First-principles data

Task: estimate the r²SCAN+U result for silver copper tin fluoride (AgCu2SnF8) (space group C2/m).
Answer: magnetisation 0.069 T and spin polarisation at Fermi level -100 %

Task: estimate the DFT (r2SCAN) result for CsSbO(OH)4 (space group P-1).
Answer: electron density of states mass 0.50 m_e, effective density of conduction states at 300 K 8.8e+18 per cm³, distance to the next conduction band 2.13 eV, hole mass 23 m_e, hole density of states mass 16 m_e and effective density of valence states at 300 K 1.6e+21 per cm³

Q: What does DFT (r2SCAN) give for intermetallic RhAuZn2 (space group P4/mmm)?
A: The states at the Fermi level per eV per atom of its element (Rh 4d) is 0.62, the states at the Fermi level per eV per atom of its element (Au 5d) is 0.049 and the states at the Fermi level per eV per atom of its element (Zn 3d) is 0.008.

Task: estimate the r²SCAN+rVV10 result for C26H36N2O6P2 (space group P-1).
Answer: electron density of states mass 9.7 m_e, effective density of conduction states at 300 K 7.6e+20 per cm³, distance to the next conduction band 0.00 eV, hole mass 37 m_e, hole density of states mass 10 m_e and effective density of valence states at 300 K 8.3e+20 per cm³